CH<sub>3</sub>I adsorbate on Mo(321) by rev-vdW-DF2 → ΔZPVE on adsorption 0 eV, net atoms-in-molecules (AIM) charge of the adsorbate -0.06 e, adsorption-induced work function change at a coverage of one adsorbate per 1.11 nm² -0.63 eV, harmonic ν<sub>max</sub> of the adsorbate 3108 cm-1